- Pt2Fe in No. 164: MS2 net magnetic moment μ 1.25 μB per atom
- ordered Sn0.25Ge0.75 in No. 164, +0.8% (0001) biaxial strain: PET-OMat-S (machine-learned potential) volume 27.4 Å³ per atom